[HSE06] Tl2HgUBr6 (P1): computed band-gap energy = 2.77 eV
[r²SCAN] AcCuLaO4 (No. 107): computed band-gap energy = 0.83 eV